DFT results

Formula	Space group	System	Functional	Remark	Result
YIn₃Se₆	R3	-	r2SCAN meta-GGA	-	magnetic moment per atom 0.00 μB/atom
NbFeAl	Cmcm	-	r2SCAN meta-GGA	-	largest atom-resolved magnetic moment 2.41 Bohr magnetons; μ_0M 0.00 T; Fermi-level spin polarization magnitude 0.00 %; energy by which FM order is favored over the best competing order -16 meV per magnetic atom
OsNb8Mo3O32	P1	-	r2SCAN meta-GGA	-	calculated energy gap 0.43 eV
Y₄Ni₃Bi₈	P-42m	(101)-oriented surface, treated as non-magnetic	r2SCAN+rVV10	-	surface energy per unit area 0.99 J/m^2
SrRuGe	P4/nmm	-	r2SCAN+rVV10	-	shear modulus μ 36 GPa; Young's modulus 88 GPa
cubic BaSnO₃	Pm-3m	neutral O vacancy (VO)	r2SCAN with the RPA's correction	-	RPA-corrected E_vac (most electronegative element) 4.73 eV
GaAl₃₅As₃₆	P-3m1	-	r2SCAN meta-GGA	-	compression modulus 93 GPa
La₃ZnO	Imma	(031)-oriented surface	r2SCAN+rVV10	perhaps lowered by a distortion	surface energy per unit area 1.08 J/m^2
NiPdSi₂	P2₁/m	O interstitial (Oᵢ)	r2SCAN meta-GGA	-	E_bind (single O interstitial) 0.87 eV; partial atomic volume of a single added O atom 8.9 Å³; change in total magnetic moment of the cell on adding one O atom 0.00 Bohr magnetons
orthorhombic MoGe₂	-	-	r2SCAN meta-GGA	-	ΔH_f -0.14 eV/atom
Mn₂₃B₆	Fm-3m	(111)-oriented surface	r2SCAN meta-GGA	on the second side of (111), nearest to Mn	dissociation barrier of adsorbed H₂O (r2SCAN) 0.52 eV; r2SCAN TS energy for H₂O dissociation relative to the gas-phase molecule and clean surface -0.223 eV
Sc₄Bi₃	I-43d	-	r2SCAN+rVV10	-	compression modulus 70 GPa
Ti₅TaC₃	P-3m1	-	r2SCAN meta-GGA	-	magnetic moment per atom 0.00 μB/atom
Ti₂GeC MAX phase	-	(10-10)-oriented surface	RPBE	on (10−10), O next to Ti, H to C	RPBE dissociative adsorption energy of H₂O (adjacent fragments) -0.79 eV
Sr₂AsBr	R-3m	-	HSE06 hybrid DFT	-	calculated minimum direct band gap 2.08 eV; calculated E_gap with SO coupling 1.99 eV
zinc-blende CdTe	-	-	the study of doping limits (r2SCAN+rVV10, against HSE06's band edges)	-	n-type pinning energy below the CBM -0.28 eV; p-type Fermi-level pinning energy above the valence-band maximum -0.25 eV; lower of the two doping limits, each measured into the gap from its band edge -0.28 eV